{"formula": "HfZrO4", "sg": "P-4m2", "xc": "PBEsol", "static dielectric constant": 55.3, "measured": "Hf0.5Zr0.5O2 (alloy): static permittivity 61 (10 nm film, 1 kHz, zero bias, oxygen-deficient (0.1 s ozone dose), mixed orthorhombic/tetragonal, small-signal capacitance)"}
{"formula": "LiNbCoAl", "sg": "F-43m", "xc": "SG4", "remark": "doubtful", "static dielectric constant": 45.5}
{"formula": "ScTa3O9", "sg": "Pnma", "xc": "PBEsol", "static dielectric constant": 46.4}
{"formula": "SnHg3S4", "sg": "P-43m", "xc": "PBEsol", "remark": "doubtful", "static dielectric constant": 19.3}
{"formula": "RbLaS2", "sg": "R-3m", "xc": "PBEsol", "static dielectric constant": 12.6}
{"formula": "CaLa2PbO6", "sg": "R-3", "xc": "PBEsol", "static dielectric constant": 21.2}
{"formula": "hafnium oxysulfide", "sg": "P213", "case": "+3% uniaxial strain along [001]", "xc": "r2SCAN", "static dielectric constant": 15.7}
{"formula": "Ti2N2S", "sg": "Cmc21", "case": "+2% uniaxial strain along [001]", "xc": "PBEsol", "static dielectric constant": 15.0}
{"formula": "K2PbHfSe4", "sg": "P2/m", "xc": "PBEsol", "remark": "doubtful", "static dielectric constant": 29.7}
{"formula": "Sr2ScIn3O8", "sg": "R-3m", "xc": "PBEsol", "static dielectric constant": 11.9}
{"formula": "BaSbAsO6", "sg": "P312", "xc": "PBEsol", "static dielectric constant": 10.5}
{"formula": "ordered Hf0.75Zr0.25O2", "sg": "I-42m", "case": "-1% biaxial strain in the (001) plane", "xc": "r2SCAN", "static dielectric constant": 59.6}